First-principles data

Within r2SCAN+rVV10, a surface Al atom (bonded to 5 O, and to O of the adsorbate; 2.0 Å below the adsorbate-free surface's top heavy atom) beside intact adsorbed Ti(OiPr)4 on amorphous Al₂O₃ surface at a coverage of 7.2 OH per nm² (adsorbate coverage of 0.45 per nm²) (remark: one small patch, and a learned potential made the glass; the surface is metastable, as it has a lower form; a bond of the surface opens) is found to have a shortest bond length Al-O of 1.86 Å, a longest bond length Al-O of 2.04 Å and a bond length Al-O (to the adsorbate) of 1.89 Å.